When Ni3PdGe2Si2 (Pm) is calculated with DFT-LDA, the density of states within about 0.4 eV of the Fermi energy is 0.320 states/eV per atom.
We ran GGA-PBE on a B-on-C substitution (site 1 of 2) in W2Nb3C2N3 (P3m1) (x_B = 12.5%) and found that its density of states within about 0.4 eV of the Fermi energy is 0.201 states/eV per atom.
When Mo2Zr2S7Br (Pm) (closely spaced dopants) is calculated with vdW-DF-C09 (remark: doubtful), the density of states within about 0.4 eV of the Fermi energy is 0.327 states/eV per atom.
We ran GGA-PBE on SeS (selenium monosulfide) (P4/mmm) and found that its density of states within about 0.4 eV of the Fermi energy is 0.526 states/eV per atom and its enthalpy of mixing ΔH_mix with respect to pure Cmmm sulfur and Cmmm selenium is 5.474 meV per atom.
We ran TPSS on ordered Mo0.5W0.5IrO4 (P-1) and found that its density of states within about 0.4 eV of the Fermi energy is 0.369 states/eV per atom, its DOS spin polarization near E_F is 21.49 % and its maximum local spin moment is 1.121 μ_B.
When ordered Ba0.5Sr0.5Ag2As2 (I41/amd) is calculated with r²SCAN, the density of states within about 0.4 eV of the Fermi energy is 0.310 states/eV per atom.
When a neutral vacant Li site in AlAg2Li (Fm-3m) (supercell of 32 atoms) is calculated with r²SCAN (remark: doubtful), the density of states within about 0.4 eV of the Fermi energy is 0.283 states/eV per atom.
We ran r²SCAN on Co2CeSi2 (I4/mmm) and found that its density of states within about 0.4 eV of the Fermi energy is 1.043 states/eV per atom.
We ran vdW-DF-C09 on Si6GeC5 (C2) (remark: doubtful) and found that its density of states within about 0.4 eV of the Fermi energy is 0.125 states/eV per atom.
When a Sb-on-Ge substitution (site 3 of 3) in ordered Sn0.5Si2Ge1.5C (Cm) (site fraction 1/9) is calculated with DFT-LDA, the density of states within about 0.4 eV of the Fermi energy is 0.098 states/eV per atom.
We ran r²SCAN on ordered Hf0.5Ti0.5N (P2/m) and found that its density of states within about 0.4 eV of the Fermi energy is 0.368 states/eV per atom.
We ran r2SCAN+rVV10 on a Cl-on-S substitution (next to 3 Mo) in MoTaS4 (P-6m2) (x_Cl = 25%) and found that its density of states within about 0.4 eV of the Fermi energy is 0.711 states/eV per atom.
We ran TPSS on C15 Cr2Nb (remark: doubtful: the average over energy may be far from the value at the Fermi level itself, and can even change the other way) and found that its density of states within about 0.4 eV of the Fermi energy is 1.001 states/eV per atom.
When As at a substitutional site in Ge (germanium) (Ia-3) (site fraction 1/32) is calculated with optB86b-vdW, the density of states within about 0.4 eV of the Fermi energy is 0.274 states/eV per atom.
We ran GGA-PBEsol on C3Si5 (Amm2) and found that its density of states within about 0.4 eV of the Fermi energy is 0.103 states/eV per atom.
When NiCoSi4 (R-3m) is calculated with GGA-PBEsol, the density of states within about 0.4 eV of the Fermi energy is 0.196 states/eV per atom.